First-principles data

Task: estimate the CHGNet 0.3.0 (machine-learned potential) result for TaWTiN3 in Cm (+0.5% uniaxial strain along [010]).
Answer: strain energy per atom 0.160 meV atom⁻¹ and uniaxial tensile stress (negative in compression) 0.977 GPa

Task: estimate the PBE+D3 result for GaIn7Se7Te in P3m1 (+1.8% shear, axes [11-20] and [0001]).
Answer: calculated Eg (direct) 0.179 eV

Q: What does WC give for Cs6Cr2O5 in Cm (+1% uniaxial strain along [100])?
A: The magnetization M is 0.3 Bohr magnetons per atom.

Q: What does CHGNet 0.3.0 (machine-learned potential) give for fluorite-type Cl2Sr in Fm-3m ((001) biaxial strain, ε = -2%)?
A: The strain energy per atom is 4.886 meV atom⁻¹ and the average of the two in-plane principal stresses (tension taken as positive) is -1.386 GPa.